HSE06 + one-dimensional multiphonon theory run on ZnGaInO₄ (space group P2/m), complex formed by Li at the Zn position and an In-site vacancy (LiZn–VIn), with an ordered cation distribution, In sublattice site surrounded by 6 O at 2.19 Å on average, net spin moment 1 μB when the charge is -1 and 2 μB when it is -2, in a metastable geometry when it is -1 (remark: may be a broken-symmetry spin state; one charge is never the lowest (negative U); from an extrapolated curve; near or past the s-wave limit, so it only shows fast capture; such values missed their lab check badly, and real capture can be far faster) finished: direct NMP hole capture cross section, 300 K, charge state -2 = 2e-12 cm², direct NMP hole capture cross section, 150 K, charge state -2 = 4.2e-12 cm², direct NMP hole capture cross section, 450 K, charge state -2 = 1.2e-12 cm², hole capture coefficient Cp at room temperature by direct multiphonon capture, initial charge state -2 = 1.6e-05 cm³/s, activation energy of the hole capture cross section near 300 K for charge state -2 = -0.03 eV
HISS + one-dimensional multiphonon theory with HSE06 coupling run on baddeleyite-type HfO₂, complex formed by In at the Hf position and an O-site vacancy (InHf–VO), O site surrounded by 3 Hf atoms averaging 2.08 Å away, m_tot(q = +1) = 0 μB, m_tot(q = 0) = 1 μB (remark: one charge is never the lowest (negative U); near or past the s-wave limit, so it only shows fast capture; such values missed their lab check badly, and real capture can be far faster) finished: electron trapping cross-section at room temperature, direct multiphonon mechanism, trap charge +1 before capture = 1e-14 cm²
HISS + one-dimensional multiphonon theory with HSE06 coupling run on zinc-blende GaAs, Pt at the Ga position (PtGa), N↑ − N↓ equivalent to 2 μB at q = +1 and 3 μB at q = 0 (remark: the spin is unsure; from an extrapolated curve; such values missed their lab check badly, and real capture can be far faster) finished: direct NMP hole capture cross section, 300 K, charge state 0 = 2.2e-14 cm²
r2SCAN + one-dimensional multiphonon theory with HSE06 coupling run on wurtzite GaN, F at the N position (FN), N↑ − N↓ equivalent to 0 μB at q = +2 and 1 μB at q = +1 (remark: one charge is never the lowest (negative U); one vibration describes it poorly; from an extrapolated curve; near or past the s-wave limit, so it only shows fast capture; such values missed their lab check badly, and real capture can be far faster) finished: electron trapping cross-section at room temperature, direct multiphonon mechanism, trap charge +2 before capture = 3.1e-15 cm²
DD-r2SCAN + one-dimensional multiphonon theory with HSE06 coupling run on diamond cubic Si (space group Fd-3m), C on Si's site next to Zn on Si's site, net spin 2 μB at charge 0 and 1 μB at charge -1 (remark: the spin is unsure; from an extrapolated curve; other routes probably dominate; such values missed their lab check badly, and real capture can be far faster) finished: electron trapping cross-section at room temperature, direct multiphonon mechanism, trap charge 0 before capture = 5.6e-23 cm²
DD-r2SCAN + one-dimensional multiphonon theory with HSE06 coupling run on alpha-Al₂O₃ (space group R3̄c), C interstitial (Cᵢ), N↑ − N↓ equivalent to 1 μB at q = -1 and 0 μB at q = -2 (remark: depends on where the coupling is taken; such values missed their lab check badly, and real capture can be far faster) finished: electron trapping cross-section at room temperature, direct multiphonon mechanism, trap charge -1 before capture = 4.6e-20 cm²
HISS + one-dimensional multiphonon theory with HSE06 coupling run on β-Ga2O3 (space group C2/m), N on O's site, on the O site with 3 Ga neighbours at a mean 1.91 Å, net spin 1 μB at charge +4 and 0 μB at charge +3 (remark: it has rearranged away from the named sites; the same atoms are lower as another defect; one charge is never the lowest (negative U); the spin is unsure; other routes probably dominate; depends on where the coupling is taken; such values missed their lab check badly, and real capture can be far faster) finished: electron trapping cross-section at room temperature, direct multiphonon mechanism, trap charge +4 before capture = 1.1e-22 cm²
r2SCAN + one-dimensional multiphonon theory with HSE06 coupling run on bixbyite In₂O₃, In-site vacancy (VIn), In site surrounded by 6 O atoms averaging 2.19 Å away, m_tot(q = +1) = 2 μB, m_tot(q = 0) = 1 μB (remark: the same atoms are lower as another defect; other routes probably dominate; depends on where the coupling is taken; such values missed their lab check badly, and real capture can be far faster) finished: electron trapping cross-section at room temperature, direct multiphonon mechanism, trap charge +1 before capture = 1.2e-18 cm²
HSE06 + one-dimensional multiphonon theory run on beta-Si₃N₄ (space group P6₃/m), Os at the Si position (OsSi), N↑ − N↓ equivalent to 0 μB at q = -2 and 1 μB at q = -3 (remark: one charge is never the lowest (negative U); the spin is unsure; the repulsion is overstated; depends on where the coupling is taken; such values missed their lab check badly, and real capture can be far faster) finished: electron trapping cross-section at room temperature, direct multiphonon mechanism, trap charge -2 before capture = 6.7e-22 cm², electron trapping cross-section at 150 K, direct multiphonon mechanism, trap charge -2 before capture = 1.5e-23 cm², electron trapping cross-section at 450 K, direct multiphonon mechanism, trap charge -2 before capture = 5.1e-21 cm², direct multiphonon rate coefficient for electron capture at room temperature into the defect with initial charge q = -2 = 9.2e-15 cm³/s, thermal activation energy of σn near 300 K, electron capture at q = -2 = 0.13 eV
r2SCAN + one-dimensional multiphonon theory with HSE06 coupling run on alpha-quartz SiO₂ (space group P3₂21), Si self-interstitial (Siᵢ), net spin moment: 0 μB for charge +2, 1 μB for charge +1, metastable defect configuration for charge +1 (remark: one vibration describes it poorly; from an extrapolated curve; other routes probably dominate; depends on where the coupling is taken; such values missed their lab check badly, and real capture can be far faster) finished: electron trapping cross-section at room temperature, direct multiphonon mechanism, trap charge +2 before capture = 3.8e-15 cm²
DD-r2SCAN + one-dimensional multiphonon theory with HSE06 coupling run on zinc-blende InP (space group F-43m), O on P's site, net spin 0 μB at charge +1 and 1 μB at charge 0 (remark: such values missed their lab check badly, and real capture can be far faster) finished: electron trapping cross-section at room temperature, direct multiphonon mechanism, trap charge +1 before capture = 3.9e-14 cm²
HSE06 + one-dimensional multiphonon theory run on zinc-blende SiGe, S at the Si position (SSi), ordered compound, not a random alloy, M_tot(q = +1) = 1 μB, M_tot(q = 0) = 0 μB (remark: from an extrapolated curve; other routes probably dominate; such values missed their lab check badly, and real capture can be far faster) finished: electron trapping cross-section at room temperature, direct multiphonon mechanism, trap charge +1 before capture = 3.7e-19 cm², electron trapping cross-section at 150 K, direct multiphonon mechanism, trap charge +1 before capture = 6.2e-20 cm², electron trapping cross-section at 450 K, direct multiphonon mechanism, trap charge +1 before capture = 1.8e-18 cm², direct multiphonon rate coefficient for electron capture at room temperature into the defect with initial charge q = +1 = 7.5e-12 cm³/s, thermal activation energy of σn near 300 K, electron capture at q = +1 = 0.09 eV
HSE06 + one-dimensional multiphonon theory run on sinoite (Si₂N₂O), N-site vacancy (VN), N↑ − N↓ equivalent to 1 μB at q = 0 and 0 μB at q = -1 (remark: the same atoms are lower as another defect; such values missed their lab check badly, and real capture can be far faster) finished: electron trapping cross-section at room temperature, direct multiphonon mechanism, trap charge 0 before capture = 3.8e-20 cm², electron trapping cross-section at 150 K, direct multiphonon mechanism, trap charge 0 before capture = 1.6e-20 cm², electron trapping cross-section at 450 K, direct multiphonon mechanism, trap charge 0 before capture = 1.3e-19 cm², direct multiphonon rate coefficient for electron capture at room temperature into the defect with initial charge q = 0 = 6.6e-13 cm³/s, thermal activation energy of σn near 300 K, electron capture at q = 0 = 0.06 eV
HISS + one-dimensional multiphonon theory with HSE06 coupling run on 4H-SiC, Co at the Si position (CoSi), at the h site of Si, total magnetic moment 0 μ_B for q = +1 and 1 μ_B for q = 0 (remark: other routes probably dominate; such values missed their lab check badly, and real capture can be far faster) finished: direct NMP hole capture cross section, 300 K, charge state 0 = 3.2e-20 cm²
DD-r2SCAN + one-dimensional multiphonon theory with HSE06 coupling run on monoclinic ZrO₂, Hg at the Zr position (HgZr), N↑ − N↓ equivalent to 1 μB at q = -3 and 0 μB at q = -4 (remark: one charge is never the lowest (negative U); it has rearranged away from the named sites; other routes probably dominate; the repulsion is overstated; such values missed their lab check badly, and real capture can be far faster) finished: electron trapping cross-section at room temperature, direct multiphonon mechanism, trap charge -3 before capture = 3.7e-22 cm²
r2SCAN + one-dimensional multiphonon theory with HSE06 coupling run on cubic diamond (C), Os on a lattice site (OsC), N↑ − N↓ equivalent to 1 μB at q = +1 and 0 μB at q = 0 (remark: one charge would lose its carrier to a band; other routes probably dominate; such values missed their lab check badly, and real capture can be far faster) finished: direct NMP hole capture cross section, 300 K, charge state 0 = 1.6e-22 cm²